Simulation summary

[PBEsol] chromium tantalum carbide (Cr2Ta2C3) (space group No. 12), +2% (010) biaxial strain: density of states within about 0.2 eV of the Fermi energy = 0.477 states/eV per atom, energy relative to the unstrained structure = 14.86 meV atom⁻¹, mean in-plane stress σ∥ (positive = tensile) = 10.84 GPa